Calculations on the (331) face of TaTc$_2$Zr [Fm-3m, no. 225] with DFT (r2SCAN) yield a surface energy per unit area of 2.90 J m⁻².

Calculations on the (0001) face of MoS$_{16}$W$_7$ [R3m, no. 160] with r²SCAN+rVV10 yield a surface energy per unit area of 0.19 J m⁻².